Calculated properties

Within r2SCAN, Ti$_{5}$CS$_{4}$ (R$\bar{3}$m) is found to have a crystallographic density D$_{x}$ of 4.54 g/cm³, a ΔE vs. competing phases of 15 meV atom⁻¹, a cohesive energy of the solid of 5.82 eV per atom and a density of states at the Fermi level of 0.34 per eV per atom.
MgGa$_{2}$GeSb$_{4}$ (I$\bar{4}$2m) was studied in r2SCAN+rVV10, where its crystallographic density D$_{x}$ equals 5.05 g/cm³, its ΔE vs. competing phases equals 57 meV atom⁻¹ and its cohesive energy of the solid equals 3.04 eV per atom.
Within r2SCAN, ScHf$_{2}$IrPt$_{2}$SnBiSb (Imm2) is found to have a crystallographic density D$_{x}$ of 12.23 g/cm³, a ΔE vs. competing phases of 17 meV atom⁻¹ and a cohesive energy of the solid of 5.86 eV per atom.
Hg2TeI2 (P213) was studied in r2SCAN+rVV10, where its crystallographic density D$_{x}$ equals 6.62 g/cm³, its ΔE vs. competing phases equals 55 meV atom⁻¹ and its cohesive energy of the solid equals 1.63 eV per atom.
hexagonal Sb2Te (P-3m1) was studied in r2SCAN+D4, where its crystallographic density D$_{x}$ equals 6.41 g/cm³, its ΔE vs. competing phases equals 7 meV atom⁻¹ and its density of states at the Fermi level equals 0.05 per eV per atom.
Zr$_{3}$Nb$_{4}$Zn$_{2}$ (I4/mmm) was studied in r2SCAN, where its crystallographic density D$_{x}$ equals 7.62 g/cm³, its ΔE vs. competing phases equals 17 meV atom⁻¹, its cohesive energy of the solid equals 5.19 eV per atom and its density of states at the Fermi level equals 0.93 per eV per atom.
Pb7Bi4Te11Se2 (C2/m) was studied in r2SCAN+rVV10, where its crystallographic density D$_{x}$ equals 7.86 g/cm³, its ΔE vs. competing phases equals 26 meV atom⁻¹ and its cohesive energy of the solid equals 3.11 eV per atom.
Li$_{15}$Al$_{2}$N$_{2}$ (P3m1) was studied in r2SCAN, where its crystallographic density D$_{x}$ equals 0.88 g/cm³, its ΔE vs. competing phases equals 22 meV atom⁻¹, its cohesive energy of the solid equals 2.45 eV per atom and its density of states at the Fermi level equals 0.38 per eV per atom.